{"formula": "ordered W0.5Mo0.5S2", "sg": "Cmm2, orthorhombic", "xc": "r2SCAN+rVV10", "V/N [A^3/atom]": 18.4}
{"formula": "Al12Sc3ZrHf4", "sg": "P1, triclinic", "xc": "DFT (r2SCAN)", "V/N [A^3/atom]": 18.4}